Q: What does r2SCAN+rVV10 give for I4/mmm In(101) on Pnnm CrB4(100), fit 4?
A: The work of separation is 2.98 J/m², the shortest distance across is 2.59 Å and the contact potential is 0.180 eV.

Q: What does r2SCAN+rVV10 give for body-centered cubic W (110) with a tetragonal Ni<sub>2</sub>B (110) overlayer?
A: The work of separation is 5.24 J/m², the shortest distance across is 2.34 Å and the contact potential is -0.179 eV.

Task: estimate the r2SCAN+rVV10 result for tetragonal BaTiO<sub>3</sub> (110) with a cubic BAs (110) overlayer.
Answer: work of separation 1.47 J/m², shortest distance across 1.42 Å and interface dipole 1.41 eV

Q: What does r2SCAN+rVV10 give for Ga3AlN4 (space group Pm)?
A: The magnetic moment is 0.0 μB per atom.